Simulation summary

1. oxidation of the Ge–Si bond in GeH(OH)2-SiH3 (a cluster model of SiGe) by aqueous H2O2 in the presence of F⁻, +3 explicit H2O, [preassociated etchant] = 1 M, stepwise oxidation: r²SCAN-D4/SMD//B3LYP-D4 (remark: this method missed its lab check; the change with temperature is unreliable; ωB97M-V's barriers for Ge and SiGe are far above those from measured etch rates) log10 of the Eyring rate per bond in s⁻¹ (80 °C, 1 mol/L of preassociated etchant) 2.5
2. 2nd intermediate in Ga-As cleavage with HF2⁻(aq) as the etching species and the Ga(OH)2(H2O)-AsH2 cluster standing in for GaAs, 3 further explicit waters, etchant at 1 mol/L, a path on which the metal first binds the new group; at this point: with the bond whole and a new group other than water on the metal: B3LYP-D4/C-PCM Ga-As distance (bond to the leaving group) 2.848 Å, angle between the new bond and the bond to the leaving group 178 degrees
3. clean m-HfO2(001), etch step *HfF + HF(g) → *HfF-F + H (on 1 O), where F is shared with Hf (HF splitting its H-F bond; once the site has reacted with 1 HF), lateral cell area of 1.06 nm²: HSE06-D3(BJ)//r²SCAN+rVV10 (remark: not checked against measurements; the surface is metastable, as it has a lower form) adsorption energy before reaction (negative if bound) -0.37 eV, reaction energy (from the separated reactants to the product) -2.50 eV
4. rutile GeO2 [P42/mnm], Er on Ge's site: r²SCAN with HSE06 band edges + a polaron self-interaction correction (remark: the host's gap may be too narrow; this method missed its lab check; 4f levels left out) transition level above valence band (0/-1) 0.74 eV, transition level below conduction band (0/-1) 3.01 eV
5. the transition state for diffusion of F into the Si-terminated IrSi(011) surface, axes b < a < c, 1.3 F atoms/nm², between its most stable site up to 2.15 Å deep and that 2.15 to 4.3 Å deep: rev-vdW-DF2 (remark: a whole plane shifted sideways, so it may depend on the slab's size) height of F above the clean surface's top atoms -2.86 Å, distance from F to the nearest Si 1.71 Å, Bader charge of F -0.86 e
6. 4H-SiC, palladium incorporated on the silicon sublattice (PdSi), 4H polytype, charge +1, spin 1/2, on the hexagonal site of Si, about C3v symmetry, nucleus: Si with 4 C at 1.88 to 1.89 Å, 4.63 Å from the atom with the most spin, mean of 3 alike: HSE06 net spin on the atom (in its Voronoi cell) 0.004 electrons, net p spin on the atom (in its PAW sphere) 0.002 electrons, net d spin on the atom (in its PAW sphere) 0.001 electrons
7. interstitial F in amorphous In-Ga-Zn oxide (In:Ga:Zn = 1:1:4): HSE06 (relaxed in HSE06) (remark: a learned potential made the glass; not checked against measurements; a lower hop is often missed; one hop doesn't show how mobile it is) standard deviation over sites of the lowest single-hop barrier (charge -1, F moves to another place) 0.33 eV
8. RuSi [Pm-3m], dissolved Na, rich limits set by the pure elements or spontaneous vacancies, ignoring other compounds: PBEsol on r²SCAN geometries (remark: the same calculation in r2SCAN missed its lab check; may not be converged with the cell's size; this route is in doubt) equilibrium activation energy of diffusion by Si vacancies, from its most stable site (Ru-rich) 2.64 eV, equilibrium activation energy of diffusion by Si vacancies, from its most stable site (Si-rich) 3.56 eV
9. amorphous In-Ga mixed oxide with a molar In-to-Ga ratio of 1:5, O atom (bonded to 1 In and 2 Ga; 3.61 Å from the defect) at an O vacancy with two H 3.9 and 4.1 Å away (charge 0; as two H on metals; the missing O was bonded to 3 Ga; the metals nearest to the vacant site are Ga at 2.1 Å, Ga at 2.1 Å, Ga at 2.8 Å, Ga at 2.9 Å and Ga at 2.9 Å): LAK on r²SCAN geometries (remark: such values missed their lab check; a learned potential made the glass; includes a lasting rearrangement of the glass) quadrupole coupling C_Q of ¹⁷O 4.61 MHz
10. gaseous TiCpF, name: (cyclopentadienyl)fluorotitanium: binary-encounter-Bethe (BEB) theory on G0W0 levels//ωB97X-D3(BJ) (remark: not checked against measurements) peak total electron-impact ionization cross section 16.8 Å², electron energy at the peak of the ionization cross section 78 eV
11. cleavage of the Si–N bond in the silicon nitride model cluster Si(NHSiH3)(NH2)2-NHSiH3 by aqueous HF2⁻ in the presence of NH4⁺, 3 additional explicit water molecules, 1 M preassociated etchant, associative pathway: PBE0-D3(BJ)/SMD//B3LYP-D4 (remark: this method missed its lab check; probably overstates the barrier, as another protonated group would leave first; ωB97M-V's Si-N barriers are far below those from measured etch rates) Gibbs energy barrier at 25 °C (largest rise from the reactants or any minimum reached first) 47.8 kJ/mol, log10 of the Eyring rate per bond in s⁻¹ (25 °C, 1 mol/L of preassociated etchant) 4.4
12. BaZrO3 (perovskite, 8 f.u.) with Bi-for-Ba substitution (×2) and Ba vacancy (×1), most favorable arrangement found, cell and ions relaxed, space group P4mm, referred to pseudo-cubic axes a ≤ b ≤ c: PBEsol on r²SCAN+rVV10 geometries (remark: this method missed its lab check) optical permittivity along a 4.97, optical permittivity along b 4.97, optical permittivity along c 4.98
13. amorphous In-Ga mixed oxide with a molar In-to-Ga ratio of 2:1, Ga atom (bonded to 6 O; to 5 O without the defect; 3.81 Å from the defect) at interstitial H (charge -1; as H on metal; nearest metals In at 1.7 Å, Ga at 2.6 Å, In at 2.8 Å, In at 3.0 Å and In at 3.4 Å): r2SCAN (remark: such values missed their lab check; a learned potential made the glass; usually not the lowest form at this charge; includes a lasting rearrangement of the glass) quadrupole coupling C_Q of ⁷¹Ga -22.4 MHz, field-gradient asymmetry η 0.66
14. α-cristobalite SiO2(101) with 4.9 single silanols per nm², band of the bend of OH bonded to Ru and Si (one mode per cell) at the reacting site after the step O-Ru(C5H5)* + H2O → O-Ru(OH)* + CpH (earlier: RuCp2 binds at O-H and loses Cp as CpH), 1.6 nm² cell: r²SCAN+rVV10 (remark: the product may have lower forms) share of the named motion in the band 46 %
15. reaction chd* → cyclo[CH2CHCHCHCHCH]* + H* on Ir(111) precovered with 1.9 (Cp) per nm², 1.61 nm² cell, chd: 1,3-cyclohexadiene: r²SCAN+rVV10//rev-vdW-DF2 (remark: the same calculation in rev-vdW-DF2 missed its lab check on clean surfaces' barriers; the layer has a lower arrangement that the search missed; any barrier to entering the layer is left out) energy of the transition state relative to the gas-phase reactant -2.00 eV
16. amorphous multicomponent oxide with In, Ga and Zn cations in a mole ratio of 1:4:1, Ga atom (bonded to 4 O at 1.83 to 1.85 Å), defect-free, melt-quenched sample 7: r2SCAN (remark: such values missed their lab check; a learned potential made the glass) quadrupole coupling C_Q of ⁷¹Ga 16.1 MHz, field-gradient asymmetry η 0.21